| crystal | symmetry | method | remark | mixing enthalpy with respect to C2/m TlCu3Se2 and C2/m TlCu3S2 [meV atom⁻¹] |
|---|---|---|---|---|
| Tl2Cu6Se3S | Cm | PET-OMat-S (machine-learned potential) | doubtful: the cell and its end members may not have kept one structure | 5.084 |
| TlCu3SeS | C2/m, #12 | WC | doubtful: it includes the strain energy of another functional's geometry | 6.083 |